Simulation summary

| formula | symmetry | functional | result |
|---|---|---|---|
| Ta2MoNi | P4/mmm | MACE-MPA-0 (machine-learned potential) | VRH shear modulus G 63.68 GPa; E_Hill 171.3 GPa; elastic constant C11 328.9 GPa; elastic constant C12 156.4 GPa; elastic constant C13 123.6 GPa; elastic constant C33 231.4 GPa |
| Ag2HgGeTe4 | I-42m | PET-OMat-S (machine-learned potential) | VRH shear modulus G 12.58 GPa; E_Hill 33.93 GPa; elastic constant C11 46.81 GPa; elastic constant C12 32.17 GPa; elastic constant C13 32.92 GPa; elastic constant C33 46.64 GPa |
| YScIrZn | F-43m | MACE-MPA-0 (machine-learned potential) | VRH shear modulus G 23.17 GPa; E_Hill 64.48 GPa; elastic constant C11 136.8 GPa; elastic constant C12 80.23 GPa; elastic constant C44 20.27 GPa; Poisson's ratio (Voigt–Reuss–Hill average) 0.392 |
| CsNa2ScP2O8 | P-3m1 | DFT (PBEsol) | VRH shear modulus G 42.09 GPa; E_Hill 105.2 GPa; elastic constant C11 155.2 GPa; elastic constant C12 58.18 GPa; elastic constant C13 43.99 GPa |